DFT results

MACE-MPA-0 (machine-learned potential) run on CsCuTlBi [R3m] finished: formation energy per atom = -0.10 eV/atom
OFR2 run on La₃YIn₄ [P4/mmm] (remark: doubtful: it includes the strain energy of another functional's geometry) finished: formation energy per atom = -0.59 eV/atom